DD-PBE0 on HSE06 geometries predicts that copper at an interstitial site in alpha-aluminum oxide [No. 167] (charge +3, spin 1, about S6 symmetry, nucleus: Al with 6 O at 1.80 to 2.11 Å, 2.85 Å from the atom with the most spin, mean of 6 alike) has a ²⁷Al nuclear quadrupole coupling constant (NQCC) of -3.05 MHz and a Voronoi spin population of the atom of -0.002 electrons.
r2SCAN on HSE06 geometries predicts that C on N's site next to a vacancy of N in wurtzite AlN [P63mc] (charge -1, spin 1/2, about Cs symmetry, nucleus: Al with 3 N at 1.89 to 1.91 Å, 3.07 Å from the atom with the most spin) has a ²⁷Al nuclear quadrupole coupling constant (NQCC) of 5.10 MHz and a Voronoi spin population of the atom of 0.160 electrons.